First-principles data

* nickel in Fm-3m, in shear on (111) along [1-10], other stresses relaxed: PBEsol bond length d of the most stretched Ni–Ni pair at a shear strain of 0% 2.450 Å, bond length d of the most stretched Ni–Ni pair at a shear strain of 1.4% 2.463 Å, bond length d of the most stretched Ni–Ni pair at a shear strain of 3.5% 2.485 Å, bond length d of the most stretched Ni–Ni pair at a shear strain of 7% 2.526 Å, bond length d of the most stretched Ni–Ni pair at a shear strain of 10.5% 2.574 Å, bond length d of the most stretched Ni–Ni pair at a shear strain of 12.2% 2.601 Å
* dinickel silicide in Pnma, Co2Si-type structure, axes b < a < c, in shear on (010) along [100], other stresses relaxed: r2SCAN bond length d of the most stretched Ni–Ni pair at a shear strain of 0% 2.634 Å, bond length d of the most stretched Ni–Ni pair at a shear strain of 1.4% 2.665 Å, bond length d of the most stretched Ni–Ni pair at a shear strain of 3.5% 2.715 Å, bond length d of the most stretched Ni–Ni pair at a shear strain of 7% 2.830 Å, bond length d of the most stretched Ni–Ni pair at a shear strain of 10.5% 2.967 Å, bond length d of the most stretched Ni–Ni pair at a shear strain of 11.4% 3.015 Å